Computed values

When Ru5PtGa6 (Immm) is calculated with r2SCAN meta-GGA, the N(EF) including spin-orbit coupling is 0.50 per eV per atom. When Sr2Pd2Ge3 (Cmcm) is calculated with r2SCAN meta-GGA, the lightness (L*) is 69, the CIELAB red-green coordinate a* is 1, the color parameter b* is -4 and the colour coordinate C* (CIELAB) is 5. We ran r2SCAN meta-GGA on YPt2Cu3 (Imm2) and found that its N(EF) including spin-orbit coupling is 0.22 per eV per atom and its atomization energy per atom with SOC is 4.91 eV atom⁻¹. We ran r2SCAN meta-GGA on AgGa4Bi (C2/m) and found that its absorption cross section per unit volume of a small sphere in water from 400 to 700 nm is 8.0 μm²/μm³ and its absorption cross section per unit volume of a small sphere in water from 700 to 1350 nm is 2.4 μm²/μm³. When Sc9Mg5Ni4 (P4/mmm) is calculated with r2SCAN meta-GGA, the real dielectric function ε1(633 nm) is -0.79 and the ε2 at 633 nm is 14. When Y4NiSeS2 (P2/m) is calculated with r2SCAN meta-GGA, the reflectivity for light of wavelength 450 nm is 29 %, the reflectivity for light of wavelength 550 nm is 31 %, the reflectivity for light of wavelength 633 nm is 35 % and the reflectivity for light of wavelength 650 nm is 35 %. We ran r2SCAN meta-GGA on K3ReH6 (Fm-3m) and found that its spacing between the uppermost valence band and the next one of like spin is 0.67 eV. When VMn2Pd5 (Pbam) is calculated with r2SCAN meta-GGA, the unscreened plasma frequency is 3.71 eV, the RMS Fermi velocity is 3.41 ×10⁵ m/s, the bulk resistivity × electron mean free path is 15.5 ×10⁻¹⁶ Ω m², the lowest plasma frequency ωp is 3.30 eV, the maximum plasma energy ħω_p is 4.31 eV and the product of resistivity and electron mean free path along the most favourable axis is 12.2 ×10⁻¹⁶ Ω m². When Hf3NiPt2GaAl2 (Amm2) is calculated with r2SCAN meta-GGA (remark: metallic, and in good metals electrons carry most of the heat), the Pugh's ratio B/G is 2.00, the longitudinal sound velocity is 4.82 km s⁻¹, the shear-wave speed cs is 2.64 km s⁻¹, the average speed of sound is 2.95 km s⁻¹, the θD is 343 K and the amorphous limit of the lattice thermal conductivity is 0.86 W/(m K). We ran r2SCAN+U+rVV10 on Rb3Cr2Cl7 (I4/mmm) and found that its magnetic moment per atom is 0.67 μB/atom. When EuSbO4 (P21/c) is calculated with r2SCAN meta-GGA, the mean Bader atomic volume of europium is 14.9 Å^3, the mean Bader atomic volume of antimony is 9.1 Å^3 and the mean Bader atomic volume of oxygen is 13.3 Å^3. When C12H13NO (P21) is calculated with r2SCAN meta-GGA, the r2SCAN Eg w/o SOC is 2.04 eV. When Li3Er2YSe6 (C2/m) is calculated with r2SCAN meta-GGA, the ΔHf is -1.96 eV atom⁻¹. We ran r2SCAN meta-GGA on La3Ru2Al3 (C2/m) and found that its dNN(Ru–Al) is 2.54 Å, its dNN(La–Ru) is 2.57 Å and its Al–Al nearest-neighbor distance is 3.35 Å. When ordered Mg2Sn0.75Ge0.25 (Pm-3m) is calculated with r2SCAN shifted to the HSE06 gap, the long-wavelength index of refraction is 3.93, the high-frequency dielectric constant is 15.4, the 589 nm refractive index is 5.63, the direct absorption onset at α = 1 μm⁻¹ is 1.57 eV, the calculated absorption onset relative to the band gap is 1.20 eV and the direct absorption onset at α = 10 μm⁻¹ is 2.16 eV. We ran r2SCAN+SOC on PtAgTlH6 (P312) and found that its SOC-induced valence-band spin splitting is 280 meV and its energy separation of the spin-split conduction bands is 220 meV. When Sc3AgGa2 (P-3m1) is calculated with r2SCAN meta-GGA, the 4p orbital population per Ga atom (occupied states) is 2.7 and the centroid of the occupied Ga 4p PDOS (EF = 0) is -2.35 eV. We ran r2SCAN meta-GGA on YPt2B2 (C2/c) and found that its unscreened plasma frequency is 3.31 eV, its RMS Fermi velocity is 3.90 ×10⁵ m/s, its bulk resistivity × electron mean free path is 19.5 ×10⁻¹⁶ Ω m², its lowest plasma frequency ωp is 2.46 eV, its maximum plasma energy ħω_p is 4.02 eV and its product of resistivity and electron mean free path along the most favourable axis is 14.9 ×10⁻¹⁶ Ω m². We ran r2SCAN+rVV10 on RbAgMnSe2 (Cmme) and found that its electron effective mass is 0.59 m₀. When Li3Fe2(PO4)2F2 (P-1) is calculated with r2SCAN+U, the antiferromagnetic-to-paramagnetic transition temperature is 25 K, the mean-field transition temperature TMF is 40 K, the θCW is -48 K, the spin-wave bandwidth is 5.6 meV, the maximum spin-wave velocity is 3.1 km s⁻¹ and the slowest magnon speed is 0.61 km s⁻¹. We ran r2SCAN meta-GGA on Sr2Pt4Ga3Sn (P-4m2) and found that its imaginary part of the interband dielectric function at 3 eV is 6.6 and its imaginary part of the interband dielectric function at 5 eV is 5.4. We ran r2SCAN meta-GGA on ScAg4 (I4/m) and found that its imaginary part of the interband dielectric function at 3 eV is 13 and its imaginary part of the interband dielectric function at 5 eV is 5.6. We ran HSE06 hybrid DFT on LiNiInF6 (P42nm) and found that its calculated minimum vertical gap between the valence and conduction bands is 5.65 eV. When TlInZrBr6 (P-31c) is calculated with r2SCAN+rVV10, the 4d orbital population per Zr atom (occupied states) is 2.5, the 4p orbital population per Br atom (occupied states) is 5.3 and the barycentre of the filled part of the Br 4p band referenced to the valence band edge Ev is -2.47 eV.